| formula | symmetry | system | method | remark | result |
|---|---|---|---|---|---|
| InGaP2 | R-3m | Cd substituting for In, 1 in 8 | r2SCAN | doubtful: the moment doesn't fit the electron count, so bands are partly filled on this k-mesh | net spin magnetic moment per cell 0.556 Bohr magnetons; maximum local spin moment 0.052 Bohr magnetons |
| Sr₄N₂HBr | R-3m | S_N defect, 1 in 8 | r2SCAN+D4 | doubtful | net spin magnetic moment per cell 0.182 Bohr magnetons; maximum local spin moment 0.009 Bohr magnetons |
| CsTaP₂O₈ | C2/m | N_O defect (site 2 of 3), 1 in 24 | LDA | - | net spin magnetic moment per cell 1 Bohr magnetons; maximum local spin moment 0.833 Bohr magnetons |
| MgVO₃ | Cmcm | S_O defect (2-fold site), 1 in 24 | mBEEF | - | net spin magnetic moment per cell 8 Bohr magnetons; maximum local spin moment 1.163 Bohr magnetons |
| Ba₃HfTi₂O₉ | P-3m1 | neutral V_Ba defect (site 2 of 2), 30-atom cell | r2SCAN | - | net spin magnetic moment per cell 2 Bohr magnetons; maximum local spin moment 0.224 Bohr magnetons |
| CsPbBiCl₆ | P312 | neutral Clᵢ defect, 27-atom cell | r2SCAN | - | net spin magnetic moment per cell 1 Bohr magnetons; maximum local spin moment 0.197 Bohr magnetons |
| SiN2 | Pa-3 | Ru substituting for Si, 6.25% Ru | LAK | - | net spin magnetic moment per cell 2 Bohr magnetons; maximum local spin moment 1.443 Bohr magnetons |
| TiS3 | P21/m | Li substituting for S (site 3 of 3), 1 in 24 | r2SCAN+rVV10 | - | net spin magnetic moment per cell 1 Bohr magnetons; maximum local spin moment 0.290 Bohr magnetons |
| tetragonal SiS₂ | - | Mn_Si defect, 1 in 8 | SCAN | - | net spin magnetic moment per cell 3 Bohr magnetons; maximum local spin moment 3.197 Bohr magnetons |
| α-SrSiO₃ | - | Au_Si defect (site 2 of 2), 1 in 6 | MS0 | - | net spin magnetic moment per cell 1 Bohr magnetons; maximum local spin moment 0.322 Bohr magnetons |
| Ba₆Ni₅O₁₅ | R32 | neutral V_Ni defect (site 1 of 3), 26-atom cell | PBEsol | - | net spin magnetic moment per cell 2 Bohr magnetons; maximum local spin moment 0.249 Bohr magnetons |
| AcIrH6 | R-3m | Zr substituting for Ac, 1 in 4 | OFR2 | - | net spin magnetic moment per cell 1 Bohr magnetons; maximum local spin moment 0.677 Bohr magnetons |
| HfSn₂SiO₈ | I-4m2 | Al_Si defect, 1 in 4 | r2SCAN | - | net spin magnetic moment per cell 1 Bohr magnetons; maximum local spin moment 0.159 Bohr magnetons |
| Ba3Fe3Si2TaO14 | P321 | neutral Ta-on-Fe antisite, 46-atom cell | r2SCAN | not the ground state | net spin magnetic moment per cell 23 Bohr magnetons; maximum local spin moment 3.867 Bohr magnetons |
| Co₃Ga₂Ge | Cmmm | neutral V_Ge defect, 24-atom cell | PBEsol | doubtful | net spin magnetic moment per cell 0.456 Bohr magnetons |
| Mo₃VSe₆Te₂ | Cm | Al_Mo defect (next to 6 Se), 1 in 6 | HSE12s | - | net spin magnetic moment per cell 4.731 Bohr magnetons; maximum local spin moment 1.639 Bohr magnetons |
| BaPbTi₂O₆ | Amm2 | In_Pb defect, 1 in 4 | TASK | - | net spin magnetic moment per cell 1 Bohr magnetons; maximum local spin moment 0.447 Bohr magnetons |
| ZrTiGe₄O₁₂ | C2 | neutral V_Ge defect (site 1 of 2), 36-atom cell | r2SCAN+D3(BJ) | - | net spin magnetic moment per cell 2 Bohr magnetons; maximum local spin moment 0.531 Bohr magnetons |
| La4MnOS6 | P63mc | neutral S vacancy (3-fold site), 24-atom cell | LDA+U | not the ground state | net spin magnetic moment per cell 9.995 Bohr magnetons; maximum local spin moment 4.469 Bohr magnetons |
| Cd₆HgS₃Te₄ | R3m | neutral V_Cd defect (site 1 of 6), 42-atom cell | r2SCAN | doubtful | net spin magnetic moment per cell 0.464 Bohr magnetons; maximum local spin moment 0.078 Bohr magnetons |
| Hg₃Te₂Cl₂ | I2₁3 | As_Te defect, 1 in 8 | LDA | - | net spin magnetic moment per cell 1 Bohr magnetons; maximum local spin moment 0.400 Bohr magnetons |
| Y₆UO₁₂ | R-3 | N_O defect (4-fold site), 1 in 24 | r2SCAN | - | net spin magnetic moment per cell 1 Bohr magnetons; maximum local spin moment 0.548 Bohr magnetons |
| Al7P3As4 | R3m | neutral Al vacancy (site 5 of 7), 42-atom cell | rMS-RPBEl | doubtful: the moment doesn't fit the electron count, so bands are partly filled on this k-mesh | net spin magnetic moment per cell 1.673 Bohr magnetons; maximum local spin moment 0.294 Bohr magnetons |
| GaAl3AsSb3 | P3m1 | neutral Sb vacancy (site 3 of 3), 32-atom cell | r2SCAN+D3(BJ)-ATM | doubtful | net spin magnetic moment per cell 0.333 Bohr magnetons; maximum local spin moment 0.046 Bohr magnetons |
| EuAl3B4O12 | R32 | S substituting for O (site 2 of 3), 1 in 24 | HISS | - | net spin magnetic moment per cell 12 Bohr magnetons; maximum local spin moment 5.965 Bohr magnetons |
| rhombohedral BaBiO3 | R-3 | Cu substituting for Bi (site 2 of 2), 1 in 6 | r2SCAN | doubtful: the moment doesn't fit the electron count, so bands are partly filled on this k-mesh | net spin magnetic moment per cell 0.771 Bohr magnetons; maximum local spin moment 0.606 Bohr magnetons |
| RbLiCdS₂ | I-4m2 | neutral Li_Cd defect, 25-atom cell | r2SCAN+D3(BJ) | doubtful: the moment doesn't fit the electron count, so bands are partly filled on this k-mesh | net spin magnetic moment per cell 0.695 Bohr magnetons; maximum local spin moment 0.070 Bohr magnetons |
| thortveitite-type In₂Ge₂O₇ | - | Re_Ge defect, 1 in 8 | LAK | doubtful: the moment doesn't fit the electron count, so bands are partly filled on this k-mesh | net spin magnetic moment per cell 2.202 Bohr magnetons; maximum local spin moment 1.678 Bohr magnetons |
| CsY₂F₇ | Cmmm | neutral V_F defect (site 2 of 3), 40-atom cell | PBEsol | - | net spin magnetic moment per cell 1 Bohr magnetons; maximum local spin moment 0.053 Bohr magnetons |
| wolframite-type ScNbO₄ | P2/c | Li_Nb defect, 1 in 4 | PBEsol | - | net spin magnetic moment per cell 4 Bohr magnetons; maximum local spin moment 0.623 Bohr magnetons |
| 3C-SiC | F-43m | Br substituting for C, 6.25% Br | LDA | doubtful | net spin magnetic moment per cell 0.215 Bohr magnetons; maximum local spin moment 0.002 Bohr magnetons |
| Fe5Ge3 | P63/mcm | In substituting for Ge, 1 in 12 | optB86b-vdW | doubtful | net spin magnetic moment per cell 36.29 Bohr magnetons |